| crystal | symmetry | theory | elastic constant C44 [GPa] | Poisson's ratio (Hill average) | longitudinal speed of sound in a polycrystal [km/s] | transverse speed of sound in a polycrystal [km/s] | elastic Debye temperature [K] |
|---|---|---|---|---|---|---|---|
| HfNbInAl | No. 99 | PET-OMat-S (machine-learned potential) | 70.71 | 0.349 | 4.411 | 2.122 | 265.1 |